Calculated properties

| crystal | space group | functional | largest ωLO among the polar modes [1/cm] |
|---|---|---|---|
| BaCeN2 | P63/mmc | r²SCAN | 469 |